Computed values

According to GFN1-xTB (tight binding), the gallium oxide GaO in P6<sub>3</sub>mc has an energy relative to the Immm phase of 572.2 meV per atom.
According to RPA@r2SCAN, the calcium oxide CaO<sub>2</sub> in C2/c has an energy relative to the Immm phase of -15.21 meV per atom.
At the AM05 level, the lanthanum oxide LaO<sub>2</sub> in I4<sub>1</sub>/amd (remark: doubtful: it includes the strain energy of another functional's geometry) shows an energy relative to the Immm phase of 400.1 meV per atom.